DFT results

ωB97M-V/SMD//B3LYP-D4 run on aqueous-phase H3PO4 attack cleaving the Ge–N linkage of the Ge(OH)3-NH2 cluster representing an oxidized germanium nitride surface, 3 additional explicit H₂O, etchant at 1 mol L⁻¹, associative reaction path (remark: this method missed its lab check) finished: Gibbs free energy of the reactant complex relative to the separated reactants at 25 °C = -2.1 kJ mol⁻¹, ΔG_TS1 relative to the sum of the isolated reactants (Ge–O bond making, T = 25 °C) = 5.0 kJ mol⁻¹, ΔG(separated reactants → intermediate adduct) at 25 °C = -38.5 kJ mol⁻¹, relative free energy of TS2 at 25 °C (Ge-N cleavage, separated reactants taken as zero) = 3.4 kJ mol⁻¹, Gibbs free energy change from the separated reactants to the product complex at 25 °C = -41.7 kJ mol⁻¹
r²SCAN-D4/SMD//B3LYP-D4 run on Ge–O bond cleavage in GeF3-OGe(OH)3 (a cluster model of GeO2) by H3PO4 in aqueous solution, 3 additional explicit H₂O, etchant at 1 mol L⁻¹, associative reaction path (remark: this method missed its lab check) finished: Gibbs free energy of the reactant complex relative to the separated reactants at 25 °C = 6.9 kJ mol⁻¹, free energy of intermediate 1 (adduct) at 25 °C with respect to the separated reactants = -43.1 kJ mol⁻¹, G(TS2) − ΣG(isolated reactants) for the Ge–O bond-forming step at 25 °C = -22.1 kJ mol⁻¹, G(INT2, adduct) − G(separated reactants) at 25 °C = -68.8 kJ mol⁻¹, G(TS3, 2 H transfers) − ΣG(isolated reactants) at 25 °C = -35.1 kJ mol⁻¹, Gibbs free energy of the third intermediate (adduct) relative to the separated reactants at 25 °C = -55.3 kJ mol⁻¹
r²SCAN-D4/SMD//B3LYP-D4 run on aqueous reaction of water with the SiO2 model cluster Si(OSiH3)2Cl-OSiH3 that breaks the Si–O bond, associative pathway in pure water, 3 extra explicit H2O (remark: this method missed its lab check) finished: Gibbs free energy of the reactant complex relative to the separated reactants at 25 °C = 25.6 kJ mol⁻¹, ΔG_TS1 relative to the sum of the isolated reactants (Si–O bond making, T = 25 °C) = 49.2 kJ mol⁻¹, free energy of intermediate 1 (adduct) at 25 °C with respect to the separated reactants = 36.6 kJ mol⁻¹, TS2 free energy referenced to the free reactants (H-transfer step, T = 25 °C) = 58.6 kJ mol⁻¹, G(INT2, adduct) − G(separated reactants) at 25 °C = 49.2 kJ mol⁻¹, Gibbs free energy of the third intermediate (adduct) relative to the separated reactants at 25 °C = 47.9 kJ mol⁻¹
ωB97M-V/C-PCM//B3LYP-D4 run on hydrolytic cleavage by H3O⁺(aq) of the Si–N bond in Si(OSiH3)(NH2)2-NHSiH3 (a molecular model of SiO_xN_y), 3 additional explicit H₂O, etchant at 1 mol L⁻¹, associative reaction path (remark: this method missed its lab check) finished: Gibbs free energy of the reactant complex relative to the separated reactants at 25 °C = -13.0 kJ mol⁻¹, ΔG_TS1 relative to the sum of the isolated reactants (Si–O bond making, T = 25 °C) = 5.4 kJ mol⁻¹, free energy of intermediate 1 (adduct) at 25 °C with respect to the separated reactants = -14.8 kJ mol⁻¹, G(INT2, adduct) − G(separated reactants) at 25 °C = 3.0 kJ mol⁻¹, Gibbs free energy of the third intermediate (adduct) relative to the separated reactants at 25 °C = -59.9 kJ mol⁻¹, free energy ΔG at 25 °C of transition state 4 (formation of the Si-O bond) relative to the free reactants = -26.4 kJ mol⁻¹